We ran DFT (PBEsol) on Be2Sn2P3Sb (space group C2, #5) and found that its shear modulus (Hill average) is 44.80 GPa, its Young's modulus (Hill average) is 110.8 GPa, its Poisson's ratio (Hill average) is 0.237, its longitudinal speed of sound in a polycrystal is 5.324 km/s and its transverse speed of sound in a polycrystal is 3.127 km/s.
When Lu4Pt4AlGa (space group C2/m, #12) is calculated with MACE-MPA-0 (machine-learned potential), the shear modulus (Hill average) is 38.66 GPa, the Young's modulus (Hill average) is 104.7 GPa, the highest zone-centre vibration of the computed cell is 347.4 cm⁻¹, the energy of mixing from Lu2Pt2Al and Lu2Pt2Ga in the Immm structure is -3.374 meV/atom, the Poisson's ratio (Hill average) is 0.354 and the longitudinal speed of sound in a polycrystal is 3.611 km/s.
We ran HSE06 hybrid DFT on CoFeB2 (space group Amm2) (remark: doubtful) and found that its shear modulus (Hill average) is 150.3 GPa, its Young's modulus (Hill average) is 372.9 GPa, its Poisson's ratio (Hill average) is 0.240, its longitudinal speed of sound in a polycrystal is 7.912 km/s, its transverse speed of sound in a polycrystal is 4.625 km/s and its elastic Debye temperature is 761.6 K.
When Ta4HfNb3C4 (space group P1, #1) is calculated with SevenNet-l3i5 (machine-learned potential), the shear modulus (Hill average) is 87.40 GPa, the Young's modulus (Hill average) is 232.0 GPa, the highest zone-centre vibration of the computed cell is 657.6 cm⁻¹, the energy of mixing from TaNbC and TaHfC in the C2/m structure is -2.113 meV/atom, the Poisson's ratio (Hill average) is 0.327 and the longitudinal speed of sound in a polycrystal is 5.369 km/s.
When Al5N2SbP2 (space group Cm, #8) is calculated with MACE-MPA-0 (machine-learned potential), the shear modulus (Hill average) is 39.64 GPa, the Young's modulus (Hill average) is 105.0 GPa, the highest zone-centre vibration of the computed cell is 598.3 cm⁻¹, the Poisson's ratio (Hill average) is 0.324, the longitudinal speed of sound in a polycrystal is 6.693 km/s and the transverse speed of sound in a polycrystal is 3.415 km/s.
We ran PET-OMAD-S (machine-learned potential) on La2ScGe2 (space group Immm, #71) and found that its shear modulus (Hill average) is 44.52 GPa, its Young's modulus (Hill average) is 108.9 GPa, its Poisson's ratio (Hill average) is 0.224, its longitudinal speed of sound in a polycrystal is 4.539 km/s, its transverse speed of sound in a polycrystal is 2.708 km/s and its elastic Debye temperature is 302.8 K.
When Bi2SO6 (space group Ccce, #68) is calculated with DFT (PBEsol), the shear modulus (Hill average) is 43.53 GPa, the Young's modulus (Hill average) is 116.0 GPa, the Poisson's ratio (Hill average) is 0.332, the longitudinal speed of sound in a polycrystal is 4.760 km/s and the transverse speed of sound in a polycrystal is 2.389 km/s.
We ran Stillinger-Weber (force field) on Cd2Hg2ZnTe5 (space group Imm2) and found that its shear modulus (Hill average) is 17.39 GPa, its Young's modulus (Hill average) is 46.16 GPa, its Poisson's ratio (Hill average) is 0.327, its longitudinal speed of sound in a polycrystal is 3.163 km/s, its transverse speed of sound in a polycrystal is 1.604 km/s and its elastic Debye temperature is 167.5 K.
When Rh3AgGa2 (space group P2/m) is calculated with SevenNet-l3i5 (machine-learned potential), the shear modulus (Hill average) is 41.87 GPa, the Young's modulus (Hill average) is 116.2 GPa, the Poisson's ratio (Hill average) is 0.388, the longitudinal speed of sound in a polycrystal is 4.681 km/s, the transverse speed of sound in a polycrystal is 2.004 km/s and the elastic Debye temperature is 274.9 K.
When NbIrSn (space group F-43m, #216) is calculated with DFT (PBEsol), the shear modulus (Hill average) is 75.21 GPa, the Young's modulus (Hill average) is 199.3 GPa, the elastic constant C11 is 282.6 GPa, the elastic constant C12 is 144.0 GPa and the elastic constant C44 is 79.40 GPa.
We ran PET-MAD-S 1.6 (machine-learned potential) on Sc5Ga3N8 (space group R-3m, #166) and found that its shear modulus (Hill average) is 119.1 GPa, its Young's modulus (Hill average) is 302.9 GPa, its elastic constant C11 is 436.1 GPa, its elastic constant C12 is 138.9 GPa, its elastic constant C13 is 102.4 GPa and its elastic constant C33 is 433.8 GPa.
When scheelite-type BaWO4 (space group I41/a) (started as I41/a) is calculated with r2SCAN meta-GGA, the shear modulus (Hill average) is 26.20 GPa, the Young's modulus (Hill average) is 69.07 GPa, the elastic constant C11 is 98.82 GPa, the elastic constant C12 is 58.10 GPa and the elastic constant C13 is 44.08 GPa.
We ran SevenNet-0 (machine-learned potential) on Li2Ga2Se3S (space group C2) and found that its shear modulus (Hill average) is 15.98 GPa, its Young's modulus (Hill average) is 41.33 GPa, its highest zone-centre vibration of the computed cell is 304.5 cm⁻¹, its energy of mixing from LiGaS2 and LiGaSe2 in the I-42d structure is 2.707 meV/atom, its Poisson's ratio (Hill average) is 0.293 and its longitudinal speed of sound in a polycrystal is 3.806 km/s.
When Sc2Ru2Al (space group Immm, #71) is calculated with MACE-MPA-0 (machine-learned potential), the shear modulus (Hill average) is 34.10 GPa, the Young's modulus (Hill average) is 93.86 GPa, the Poisson's ratio (Hill average) is 0.376, the longitudinal speed of sound in a polycrystal is 5.342 km/s, the transverse speed of sound in a polycrystal is 2.380 km/s and the elastic Debye temperature is 307.4 K.
We ran DFT (PBEsol) on YScN2 (space group Pmmn) and found that its shear modulus (Hill average) is 139.2 GPa, its Young's modulus (Hill average) is 334.9 GPa, its Poisson's ratio (Hill average) is 0.203, its longitudinal speed of sound in a polycrystal is 8.416 km/s, its transverse speed of sound in a polycrystal is 5.136 km/s and its elastic Debye temperature is 723.1 K.
We ran DFT (PBEsol) on LiCd2AlO4 (space group I-42m, #121) and found that its shear modulus (Hill average) is 28.59 GPa, its Young's modulus (Hill average) is 77.73 GPa, its elastic constant C11 is 109.7 GPa, its elastic constant C12 is 72.14 GPa and its elastic constant C13 is 87.98 GPa.